Calculated properties

formula & symmetry & case & theory & result \\
\hline
Pb2TeSe & Pmc21 & - & DFT (PBEsol) & average volume per atom 31.3 Å^3/atom \\
(0 1 0)-oriented Pb$_{2}$ZrTiO$_{6}$ surface & #38 & 4.0-Å-thick slab & DFT (PBEsol) & γ$_{surf}$ 1.11 J/m² \\